Simulation summary

r²SCAN gives NiAl (nickel monoaluminide) (Pm-3m) (in shear on (001) along [100], other stresses relaxed) (remark: past the first instability in r2SCAN) a shear-induced dilatation at 19.2% shear strain of 3.1 %, a shear-induced dilatation at 21% shear strain of 3.7 %, a shear-induced dilatation at 22.3% shear strain of 4.1 %, a shear-induced dilatation at 24.5% shear strain of 4.9 % and a shear-induced dilatation at 28% shear strain of 5.9 %. r2SCAN+rVV10 gives the reaction O-H* + SiCl4 → O-SiCl3* + HCl (first ligand exchange) on Ge(100) (2×1) dimer surface, one OH and one H per dimer, OH on the same-side atom of successive dimers (1.28 nm² cell) a ΔZPE‡ (transition state minus adsorbed state) of -0.02 eV, a ZPE(TS) − ZPE(separated reactants) of 0.02 eV, a ΔE_ZPE of adsorption, prior to reaction of 0.03 eV and a difference in zero-point energy between the separated products and the separated reactants (products minus reactants) of -0.10 eV. r2SCAN+rVV10 predicts that polar orthorhombic (Pca21) ZrO2 with La on 6.25% of the cation sites and Nb on 6.25% of the cation sites ((001) film at 0% biaxial strain, one quasi-random Zr28La2Nb2O64 cell, uniform polarization reversal with the polar and spacer layers swapping roles) has a volume per cation at the transition state of 34.55 Å³ and a theoretical electronic band gap (at the transition state) of 3.74 eV. r2SCAN molecular dynamics predicts that the recoil ejection of W from the surface of clean (211) surface of tungsten (kick along the outward normal to the W atom, which has 8 W-W bonds to the surface and is outermost, 0.98 nm² cell at 0 K, one trajectory after a recoil of 10.59 eV) has an E⊥(W) at t = 195.63 fs of 0.85 eV and an E⊥(W) at t = 249.63 fs of 0.63 eV.